DFT results

| formula | symmetry | case | functional | cubic forces at classical thermal displacements percent of harmonic | four phonon percent of heat carrying phonons scattering | tunnelling percent of conductivity |
|---|---|---|---|---|---|---|
| Cs2O9V4 | P42/m, no. 84 | for T = 600 K | r²SCAN+U | 23 | 24 | 40 |
| CaZn2N2 | P-3m1 | at 600 K | r2SCAN | 27 | 13 | 8 |